First-principles data

Calculations on Mn substituting for one Ir atom in the first layer of the Ir(100) surface with RPBE on rescaled rev-vdW-DF2 geometries (remark: the same calculation in rev-vdW-DF2 missed its lab check on pure metals; the real surface reconstructs, unlike this one) yield a substitution energy relative to an isolated Mn atom and bulk Ir of -3.99 eV and an impurity segregation energy, E(this site) − E(same site type 3.8 Å deep) of -0.19 eV. With HISS, we obtain for N on O's site in amorphous In-Zn oxide (In:Zn = 1:3) (at an O site originally bonded to Zn at 1.95 Å, Zn at 1.99 Å, Zn at 2.04 Å, In at 2.08 Å, Fermi level at the conduction band minimum, against ½N2 and ½O2) (remark: a learned potential made the glass; not checked against measurements, and a related check on crystals missed; a single hole may be bound too weakly; one site in one model; may include the glass's own relaxation) a formation energy at charge 0 of 4.95 eV. With rev-vdW-DF2, we obtain for the decomposition of chemisorbed or physisorbed CH<sub>3</sub>CH<sub>2</sub>CH<sub>2</sub>CH<sub>2</sub> to surface-bound CH<sub>3</sub>CH<sub>2</sub>CH<sub>2</sub>CH and H on Al/Rh-terminated RhAl(110) (remark: not checked against measurements) a Δ<sub>r</sub>E for separately adsorbed species of 0.21 eV. Calculations on Al<sub>5</sub>W (P6<sub>3</sub>22) (exactly stoichiometric) with RPBE + transition-state theory with r2SCAN vibrations (remark: the same calculation in r2SCAN missed its lab check on diffusion in compounds; a lower path may exist) yield an activation energy for net-transport (non-tracer) diffusion of W along the c axis at 300 °C of 4.83 eV, a log₁₀ of the c-axis W diffusivity for net mass transport (not the tracer diffusivity) in cm²/s at 100 °C of -64.3, a log₁₀ of the c-axis W diffusivity for net mass transport (not the tracer diffusivity) in cm²/s at 300 °C of -41.5 and a log₁₀ of the c-axis W diffusivity for net mass transport (not the tracer diffusivity) in cm²/s at 400 °C of -35.2.